Simulation summary

r2SCAN+rVV10 gives K2Zr(PO4)2 (space group P-3) an enthalpy of formation of -2.85 eV/atom.
DFT (r2SCAN) gives LiMnP (space group P4222) an enthalpy of formation of -0.74 eV/atom.
DFT (r2SCAN) predicts that NaAlSi2O6 (space group P-4) has an enthalpy of formation of -2.94 eV/atom. Measurements on NaAlSi2O6 (jadeite, C2/c) find a formation enthalpy of -3025.1 kJ/mol (298 K).
r2SCAN+U predicts that LiMnWCl6 (space group P312) has an enthalpy of formation of -1.49 eV/atom.
r2SCANh predicts that BaBe4O5 (space group C2) has an enthalpy of formation of -2.94 eV/atom.
DFT (r2SCAN) gives Nb4TcSi (space group P4/mcc) an enthalpy of formation of -0.23 eV/atom.
DFT (r2SCAN) predicts that NaAu2 (space group Fd-3m) has an enthalpy of formation of -0.39 eV/atom.
DFT (PBE) gives Cs2Au2Hg (space group P-4m2) an enthalpy of formation of -0.27 eV/atom.